| crystal | space group | theory | formation energy from the elements [eV per atom] |
|---|---|---|---|
| C6H6Br2 | P3221, No. 154 | r2SCAN+rVV10 | -0.02 |
| C9H9ClO3 | P21, No. 4 | r2SCAN+rVV10 | -0.33 |
| Y4AsS2 | C2/m, No. 12 | r2SCAN | -1.73 |
| NaHgBi | F-43m, No. 216 | r2SCAN+rVV10 | -0.19 |
| C15H15ClN2O3 | P-1, No. 2 | r2SCAN+rVV10 | -0.24 |
| MgFeRhIr | F-43m, No. 216 | r2SCAN | -0.34 |
| ScPd6Al | P4/mmm | r2SCAN | -0.74 |
| Ir4Au2B3 | Amm2 | r2SCAN | -0.16 |
| Ra2CaWO6 | Fm-3m, No. 225 | r2SCAN | -3.02 |
| C8H6CrO3 | P21/c, No. 14 | r2SCAN+rVV10 | -0.28 |
| Li4SbS4 | Cmcm, No. 63 | r2SCAN | -1.04 |
| Na2UTeO7 | Ama2, No. 40 | r2SCAN | -2.25 |
| Sr2PdScO6 | P21/c, No. 14 | r2SCAN | -2.40 |
| Ba8InGe2 | C2/m, No. 12 | r2SCAN | -0.42 |
| Sr3Ag2In | P4/mmm, No. 123 | r2SCAN | -0.33 |
| WMoRuRh | Pmmm, No. 47 | r2SCAN | -0.06 |